Calculated properties

reaction PtCl₂(CO)₂* → PtCl(CO)₂* + Cl* on Si-terminated PtSi(011) (axes b < a < c) precovered with 17.7 Pt per nm², slab cell with a surface area of 1.58 nm²
functional: harmonic transition-state theory on optB88-vdW//rev-vdW-DF2
remark: the same calculation in rev-vdW-DF2 missed its lab check on clean surfaces' barriers; the surface itself rearranges; may be too fast, as any rise to the separated fragments isn't counted
common logarithm of the reaction probability per molecule striking the surface from the gas at 300 °C: 0.0

the reaction Si2Cl6* → 2 SiCl3* on Si-terminated NbSi2(10-12) precovered with 7.8 Cl per nm², 1.53 nm² cell
functional: harmonic transition-state theory on rev-vdW-DF2
remark: this method missed its lab check on clean surfaces' barriers; the surface itself rearranges; counts from the reactant's rearranged layer; the top may be too high, as its layer is in a higher form than the reactant's; only an estimate, as no saddle converged; may be too fast, as any rise to the separated fragments isn't counted
log10 of the reactive uptake coefficient at 300 °C, excluding site blocking by the layer: -36.0

reaction Ir(C2H4)2(acac)* → Ir(C2H4)2* + acac* on Ir(211) precovered with 4.4 Al per nm², 1.82 nm² cell, acac: acetylacetonate
functional: harmonic transition-state theory on r2SCAN+rVV10//rev-vdW-DF2
remark: the same calculation in rev-vdW-DF2 missed its lab check on clean surfaces' barriers; the barrier may be far too high, as the path may not begin at the reactant's lowest pose; no saddle was found on the path; may be too fast, as any rise to the separated fragments isn't counted
common logarithm of the reaction probability per molecule striking the surface from the gas at 300 °C: 0.0

Si₂H₆* dissociating into SiH₃SiH₂* and H* on Ru/Si-terminated RuSi (CsCl type) (110) precovered with 6.2 CO per square nanometre, slab cell with a surface area of 0.97 nm²
functional: harmonic transition-state theory on r2SCAN+rVV10//rev-vdW-DF2
remark: the same calculation in rev-vdW-DF2 missed its lab check on clean surfaces' barriers; the saddle has no imaginary mode on a rigid slab; any barrier to entering the layer is left out
log10 of the reactive uptake coefficient at 300 °C, excluding site blocking by the layer: -0.1

the reaction RuCp2* → Ru(Cp)* + (Cp)* on Ru(0001)
functional: harmonic transition-state theory on r2SCAN+rVV10//rev-vdW-DF2
remark: the same calculation in rev-vdW-DF2 missed its lab check on barriers; the saddle is mainly another motion than the bond's breaking
common logarithm of the reaction probability per molecule striking the surface from the gas at 300 °C: -1.1

reaction Rh(cod)(Cp)* → Rh(cyclo[CH2CH2CHCHCH2CHCHCH])(Cp)* + H* on Rh(211) precovered with 7.9 NH per nm², 1.78 nm² cell, cod: 1,5-cyclooctadiene
functional: harmonic transition-state theory on optB88-vdW//rev-vdW-DF2
remark: the same calculation in rev-vdW-DF2 missed its lab check on clean surfaces' barriers; any barrier to entering the layer is left out; may be too fast, as any rise to the separated fragments isn't counted
log10 of the reactive uptake coefficient at 300 °C, excluding site blocking by the layer: -5.4

decomposition of MoO₂Cl₂* to MoOCl₂* + O* over silicon-terminated Mo₃Si(110) with preadsorbed molybdenum (17.7 atoms/nm²), slab cell with a surface area of 1.35 nm²
functional: harmonic transition-state theory on optB88-vdW//rev-vdW-DF2
remark: the same calculation in rev-vdW-DF2 missed its lab check on clean surfaces' barriers; the barrier may be far too high, as the path may not begin at the reactant's lowest pose; may be too fast, as any rise to the separated fragments isn't counted
common logarithm of the reaction probability per molecule striking the surface from the gas at 300 °C: 0.0

Si₃H₈(ads) → SiH₃SiH₂(ads) + SiH₃(ads) on TaSi₂(10-12) (Si termination, F precoverage 15.7 nm⁻²), slab cell with a surface area of 1.53 nm²
functional: harmonic transition-state theory on RPBE//rev-vdW-DF2
remark: the layer has a lower arrangement that the search missed; the surface itself rearranges; counts from the reactant's rearranged layer; the search may have missed a lower arrangement of the layer; may include a further rebuilding of the surface; no saddle, and the path may rise further
log10 of the reactive uptake coefficient at 300 °C, excluding site blocking by the layer: -27.0

surface step Si₃H₈* → SiH₃SiH₂* + SiH₃* on Si-terminated tetragonal MoSi₂(112) with a preadsorbed Cl coverage of 8.1 nm⁻², slab cell with a surface area of 1.24 nm²
functional: harmonic transition-state theory on RPBE//rev-vdW-DF2
remark: the layer has a lower arrangement that the search missed; the surface itself rearranges; the layer rearranges into a higher form than its reference, and a lower one may exist; may include a further rebuilding of the surface; DFT didn't follow the whole path
log10 of the reactive uptake coefficient at 300 °C, excluding site blocking by the layer: -42.9

elementary step H₂O* → OH* + H* on Br-covered Mo(321) with 7.2 preadsorbed Br atoms per nm², slab cell with a surface area of 1.11 nm²
functional: harmonic transition-state theory on RPBE//rev-vdW-DF2
remark: any barrier to entering the layer is left out
log10 of the reactive uptake coefficient at 300 °C, excluding site blocking by the layer: -6.8

the reaction Cu(dmap)2* → Cu(CH3N(CH3)CH2C(CH3)O)(dmap)* + H* on Al/Cu-terminated θ-CuAl2(101), dmap: 1-dimethylamino-2-propoxide
functional: harmonic transition-state theory on r2SCAN+rVV10//rev-vdW-DF2
remark: the same calculation in rev-vdW-DF2 missed its lab check on barriers; the barrier may be far too high, as the path may not begin at the reactant's lowest pose; it probably has a faster way to split
common logarithm of the reaction probability per molecule striking the surface from the gas at 300 °C: 0.0

the reaction Si3H8* → SiH3SiH2* + SiH3* on Si-terminated NiSi2(111) precovered with 1.7 PF3 per nm², 1.15 nm² cell
functional: harmonic transition-state theory on RPBE//rev-vdW-DF2
remark: any barrier to entering the layer is left out; only an estimate, as no saddle converged
log10 of the reactive uptake coefficient at 300 °C, excluding site blocking by the layer: -16.7

reaction Ru(dmbd)(CO)3* → Ru(CO)3* + dmbd* on Al-terminated RuAl(100) precovered with 1.9 CH3CH(CH2)CH3 per nm², 1.61 nm² cell, dmbd: 2,3-dimethylbutadiene
functional: harmonic transition-state theory on rev-vdW-DF2
remark: this method missed its lab check on clean surfaces' barriers; any barrier to entering the layer is left out; DFT didn't follow the whole path; may be too fast, as any rise to the separated fragments isn't counted
log10 of the reactive uptake coefficient at 300 °C, excluding site blocking by the layer: 0.0

ScI₃(ad) → ScI₂(ad) + I(ad) on Al/Sc-terminated Al₃Sc(111) precovered with 16.4 × 10¹⁴ Al atoms/cm², slab cell with a surface area of 1.16 nm²
functional: harmonic transition-state theory on optB88-vdW//rev-vdW-DF2
remark: the same calculation in rev-vdW-DF2 missed its lab check on clean surfaces' barriers; the barrier may be too high, as the path starts above the reactants' lowest state; the saddle has no imaginary mode on a rigid slab; the surface itself rearranges; the saddle is mainly another motion than the bond's breaking; may be too fast, as any rise to the separated fragments isn't counted
common logarithm of the reaction probability per molecule striking the surface from the gas at 300 °C: 0.0

reaction Co(acac)2* → Co(acac)* + acac* on Si-terminated CoSi2(111) precovered with 2.7 acac per nm², 1.49 nm² cell, acac: acetylacetonate
functional: harmonic transition-state theory on rev-vdW-DF2
remark: this method missed its lab check on clean surfaces' barriers; the barrier may be far too high, as the path may not begin at the reactant's lowest pose; the layer rearranges into a higher form than its reference, and a lower one may exist; the search may have missed a lower arrangement of the layer; may be too fast, as any rise to the separated fragments isn't counted
log10 of the reactive uptake coefficient at 300 °C, excluding site blocking by the layer: -14.8

the reaction Si3H8* → SiH3SiH2SiH2* + H* on Co/Si-terminated CoSi(100) precovered with 0.6 iPr-dad per nm², 1.56 nm² cell, iPr-dad: 1,4-diisopropyl-1,4-diazabutadiene
functional: harmonic transition-state theory on rev-vdW-DF2
remark: this method missed its lab check on clean surfaces' barriers
log10 of the reactive uptake coefficient at 300 °C, excluding site blocking by the layer: 0.0

Al(N(CH₃)₂)2(EtCp)(a) → Al(N(CH₃)₂)(EtCp)(a) + N(CH₃)₂(a) on aluminum-terminated NiAl(100)
functional: harmonic transition-state theory on optB88-vdW//rev-vdW-DF2
remark: the same calculation in rev-vdW-DF2 missed its lab check on barriers
common logarithm of the reaction probability per molecule striking the surface from the gas at 300 °C: 0.0

elementary step SiH₃N(CH₃)₂* → SiH₂N(CH₃)₂* + H* on the Ni/Si-terminated NiSi(111) surface precovered by 1.9 acac nm⁻², 1.54 nm² cell, acac: acetylacetonate
functional: harmonic transition-state theory on optB88-vdW//rev-vdW-DF2
remark: the same calculation in rev-vdW-DF2 missed its lab check on clean surfaces' barriers; the saddle has no imaginary mode on a rigid slab; may be too fast, as any rise to the separated fragments isn't counted
log10 of the reactive uptake coefficient at 300 °C, excluding site blocking by the layer: -2.3

CoCl₂* dissociation to CoCl* and Cl* on the Al/Co-terminated CoAl(110) surface with 17.6 preadsorbed Co atoms per nm², slab cell with a surface area of 0.91 nm²
functional: harmonic transition-state theory on RPBE//rev-vdW-DF2
remark: the barrier may be too high, as the path starts above the reactants' lowest state; may include the slab's own magnetism
common logarithm of the reaction probability per molecule striking the surface from the gas at 300 °C: 0.0

Si₃H₈* → SiH₃SiH₂SiH₂* + H* on Si-terminated C54-TiSi₂(111) with 8.8 Br/nm² preadsorbed, slab cell with a surface area of 1.36 nm²
functional: harmonic transition-state theory on RPBE//rev-vdW-DF2
remark: the layer has a lower arrangement that the search missed; the surface itself rearranges; counts from the reactant's rearranged layer; the top may be too high, as its layer is in a higher form than the reactant's; the search may have missed a lower arrangement of the layer; may include a further rebuilding of the surface; the layer is metastable
log10 of the reactive uptake coefficient at 300 °C, excluding site blocking by the layer: -34.1